Simulation summary

Al(CH3)3F_ads + WOF3_ads → Al(CH3)2F_ads + WO(CH3)F3_ads over W(110) / rev-vdW-DF2 (remark: a lower path, on which other bonds change too, may exist; further bonds break past the saddle) / r(Al···C) of the scissile bond in the transition structure 2.15 Å / length of the forming C-W bond in the transition state 2.45 Å / abs(ν_imag) at the TS, rigid slab 163 cm^-1 / net charge on the adsorbate at the saddle point (Bader partitioning) -2.10 e / ZPE(TS) − ZPE(reactant state) 0.01 eV